First-principles data

Formula; Case; Method; Remark; Intrinsic-atomic-orbital (IAO) charge of Hf (ground state) [e]
amorphous HfO2 film on amorphous SiO2; "Hf atom (bonded to 5 O at 1.93 to 2.36 Å; 4.0 Å from the defect's centre; 0.7 Å into the amorphous HfO2 from the interface) at an O vacancy with added H (charge +3; 0.9 Å into the amorphous HfO2 from the interface) in a stack"; DFT-HSE06; "one small model of the interface; includes a wider rearrangement of the stack; atoms move off their sites; the passivant doesn't stay bonded at the defect"; 1.67
amorphous HfO2 film on amorphous InGaZn4O7; "Hf atom (bonded to 6 O at 1.91 to 2.41 Å; 4.2 Å from the defect's centre; 4.1 Å into the amorphous HfO2 from the interface) at an O vacancy with added H (charge +3; 5.1 Å into the amorphous HfO2 from the interface) in a stack"; DFT-HSE06; "one small model of the interface; includes a wider rearrangement of the stack; atoms move off their sites; the passivant doesn't stay bonded at the defect; the defect has rebonded away from its first site"; 1.54